DFT results

Within r2SCAN+rVV10, the reaction Co(HCOO)* + Cl* + HCOOH(g) → Co(HCOO)2* + HCl(g) at a top Co atom (originally bonded to 5 Cl) on CoCl2(10-14) (1.49 nm² cell) (remark: not checked against measurements) is found to have a ligand uptake energy (negative = exothermic) of 0.32 eV.

the gas-phase reaction Ru(tmm)(CO)2 + SiH3NHSiH3 → RuH(N(SiH3)2)(tmm)(CO)2 (second reactant: a molecular model of an imide bridge; surface modeled: silicon nitride; tmm: trimethylenemethane) was studied in ωB97M-V//ωB97X-D3(BJ) (remark: not checked against measurements), where its enthalpy of activation at 298 K (triplet pathway, from separated reactants) equals 227.2 kJ mol⁻¹.

Within harmonic transition-state theory on RPBE//rev-vdW-DF2, the reaction N2H4* → NH2NH* + H* on Ru(0001) is found to have a log10 of the forward rate coefficient in s⁻¹ at 200 °C of 5.7, a log10 of the forward rate coefficient in s⁻¹ at 300 °C of 7.1, a log10 of the forward rate coefficient in s⁻¹ at 400 °C of 8.0, a log10 of the site-normalized backward rate constant in s⁻¹ at unit coverages, 300 °C of 1.1 and a log10 of the reaction probability per incident gas molecule at 300 °C of -3.7.

Within HSE06 on r2SCAN geometries, an O atom (bonded to 2 In and 1 Ga; 3.07 Å from the defect) at interstitial H (charge +1; as a hydroxyl; nearest metals Ga at 2.4 Å, In at 2.7 Å, Ga at 3.0 Å, Ga at 3.0 Å and In at 3.1 Å) in amorphous In-Ga-O with In:Ga = 1:1 (remark: such values missed their lab check; a learned potential made the glass; the sign means little, as η is near 1) is found to have a C_Q(¹⁷O) of 2.52 MHz.